- BAl3N2As2 [Cm]: DFT (r2SCAN) B-site bond distance averaged over the first neighbor shell 1.586 Å
- trigonal scandium(III) selenide (Sc2Se3) [P-3m1], on the lattice of Sc2S3: r2SCAN+D3(BJ) calculated min. direct gap 1.935 eV; vs observed: unstrained Sc2Se3 (Fddd): band gap 2.13 eV
- Mg3ZnCd [Imm2]: hybrid DFT (HSE06) (remark: without LO-TO splitting) highest optical phonon frequency at Γ 274 cm-1
- cubic TiV4W [F-43m], +1% biaxial strain in the (001) plane: hybrid DFT (HSE06) mean atomic volume 14 Å3/atom
- ZnHfN2 [I-42d]: DFT (r2SCAN) (remark: without LO-TO splitting) highest optical phonon frequency at Γ 753 cm-1
- tetragonal HfZrRu2Sb2 [P-4m2], +1.2% uniaxial strain along [110]: DFT (PBEsol) (remark: without LO-TO splitting) highest optical phonon frequency at Γ 205 cm-1
- tetragonal NiZn2Si [I4/mmm]: MACE-MPA-0 (machine-learned potential) VRH shear modulus G 32.01 GPa, aggregate Young's modulus Y (VRH) 88.64 GPa, elastic constant C11 194.7 GPa, elastic constant C12 131.1 GPa, elastic constant C13 78.68 GPa, elastic constant C33 191.4 GPa
- RbLaSTe [R3m]: WC ΔH_f -1.7 eV/atom
- tetragonal indium phosphide (InP) [P4_2/mnm]: DFT (PBEsol) VRH shear modulus G 21.17 GPa, aggregate Young's modulus Y (VRH) 56.94 GPa, total energy per atom referenced to the zinc-blende (B3) structure 68.87 meV per atom, Poisson's ratio (Hill) 0.345, Vickers hardness H_V from an empirical formula 3.197 GPa; vs observed: InP (F-43m): shear modulus 34 GPa, Poisson's ratio 0.36; InP (cubic, F-43m): Knoop hardness 430 kgf/mm², or 4.22 GPa; InP (zincblende, F-43m): Young's modulus 93.8 GPa (isotropic polycrystal average)
- trigonal MgCd2SeTe2 [P3m1]: PET-OMAD-S (machine-learned potential) ΔH_f -0.6 eV/atom
- monoclinic calcium metaniobate (CaNb2O6) [C2/m], +1% biaxial strain in the (001) plane: DFT (r2SCAN) maximum distance from O to its first-shell neighbors 2.231 Å, strain perpendicular to the (001) plane -0.977 %
- Cd2HgZnSe3S [Pmm2], +2.4% biaxial strain in the (001) plane, other dimensions held: DFT (r2SCAN) (remark: without LO-TO splitting) highest optical phonon frequency at Γ 251 cm-1
- trigonal Ta2NbW3C3 [P3m1]: hybrid DFT (HSE06) calculated energy gap 0.0 eV
- monoclinic Nb2V2CN3 [Pm]: PET-MAD-S 1.6 (machine-learned potential) VRH shear modulus G 114.4 GPa, aggregate Young's modulus Y (VRH) 299.7 GPa, Poisson's ratio (Hill) 0.310, polycrystalline longitudinal sound velocity 7.622 km s⁻¹, isotropic aggregate V_S 3.996 km s⁻¹, θ_D from the mean sound velocity 619.6 K
- orthorhombic IrAl2 [Immm]: DFT (PBEsol) mean density of states in a window of roughly ±0.2 eV centred on E_F 0.183 states/eV per atom, Fermi-surface average of v_F 7.767 10⁵ m/s, VRH shear modulus G 119.9 GPa, aggregate Young's modulus Y (VRH) 298.2 GPa, Poisson's ratio (Hill) 0.244, polycrystalline longitudinal sound velocity 6.026 km s⁻¹
- rhombohedral MgGeSe3 [R-3]: hybrid DFT (HSE06) calculated min. direct gap 0.790 eV
- AgAlSiTe4 [I-4]: DFT (r2SCAN) mean electronic dielectric constant ε_∞ 8.418, mean long-wavelength refractive index 2.901
- monoclinic NbV2In3 [C2/m]: DFT (r2SCAN) mean density of states in a window of roughly ±0.2 eV centred on E_F 0.769 states/eV per atom
- Fr3CsPt2H4 [Amm2]: DFT (r2SCAN) minimum optical phonon frequency ω_min at the Γ point (imaginary modes negative) 22.08 cm-1
- tetragonal HgSnBi2 [I-42d]: DFT (r2SCAN) ΔH_f 0.1 eV/atom
- monoclinic InAlSe2 [C2/m], on the lattice of InAlS2: DFT (r2SCAN) mean density of states in a window of roughly ±0.2 eV centred on E_F 0.046 states/eV per atom
- cubic TaNbV4 [F-43m]: PET-OMat-S (machine-learned potential) ΔH_f -0.1 eV/atom
- tetragonal LaBiO2I2 [P4mm]: rVV10 mean atomic volume 26 Å3/atom
- tetragonal Li2InAlS4 [I-4]: DFT (PBEsol) conduction-band effective mass 0.35 m₀